DFT results

Within DD-RSH-CAM, an As interstitial in corundum-type Ga2O3 (remark: a lower state may be missing; the host's gap may be too wide; this method missed its lab check) is found to have a trap level Et − Ev (+3/+1) of 4.44 eV and a trap depth Ec − Et (+3/+1) of 1.46 eV.
Interstitial H in B-Ta2O5 in C2/c was studied in r2SCAN with HSE06 band edges + a polaron self-interaction correction (remark: a lower state may be missing; a charge may not be stable; the host's gap is unsure; not checked against measurements), where its trap level Et − Ev (+1/0) equals 4.20 eV and its trap depth Ec − Et (+1/0) equals 0.54 eV.
Cu replacing Zr in monoclinic ZrO2 in P21/c was studied in r2SCAN with HSE06 band edges (remark: less sure for a partly filled d or f shell; the host's gap may be too narrow; this method missed its lab check), where its trap level Et − Ev (+2/+1) equals 0.73 eV, its trap depth Ec − Et (+2/+1) equals 4.48 eV, its trap level Et − Ev (+1/-1) equals 0.96 eV, its trap depth Ec − Et (+1/-1) equals 4.25 eV, its trap level Et − Ev (-1/-2) equals 1.90 eV and its trap depth Ec − Et (-1/-2) equals 3.31 eV.
A W interstitial in cubic Y2O3 was studied in HSE06 hybrid DFT (remark: a lower state may be missing; spin-orbit coupling matters here, and is left out; less sure for a partly filled d or f shell; an unsure finite-size correction; a charge may not be stable; the host's gap may be too narrow; this method missed its lab check), where its trap level Et − Ev (+6/+5) equals 1.52 eV and its trap depth Ec − Et (+6/+5) equals 4.13 eV.
F adatom on freestanding monolayer 1T-HfS2 was studied in rev-vdW-DF2 (remark: the same atoms are lower as another defect; such values missed their lab check), where its trap level Et − Ev (+1/-1) equals -0.15 eV, its trap depth Ec − Et (+1/-1) equals 1.37 eV and its vacuum-referenced (+1/-1) charge transition level equals -6.67 eV.
Cu replacing Hf in m-HfO2 (energetically preferred configuration in each charge state) was studied in DD-r2SCAN (remark: the spin is unsure; not checked against measurements), where its trap level Et − Ev (-1/-2) equals 2.06 eV, its dε(-1/-2)/dP, referenced to the VBM equals 30 meV/GPa and its rate of change with pressure of EC − ET for the (-1/-2) level equals -22 meV/GPa.
an adatom of Bi on free-standing monolayer 1T-ZrSe2 was studied in rev-vdW-DF2 (remark: a carrier spreads over the cell; its spin or shape changed in this method; such values missed their lab check), where its trap level Et − Ev (+1/0) equals 0.29 eV, its trap depth Ec − Et (+1/0) equals 0.16 eV and its vacuum-referenced (+1/0) charge transition level equals -5.47 eV.
The H–Ga complex (H_i–Ga_Si) in low quartz (SiO2) (net magnetization 1 μB (q = -1), 0 μB (q = -2), metastable geometry for q = -1) was studied in HISS (remark: one charge is never the lowest (negative U); the pair isn't bound at some charges; this method missed its lab check), where its trap level Et − Ev (-1/-2) equals 6.55 eV and its trap depth Ec − Et (-1/-2) equals 2.42 eV.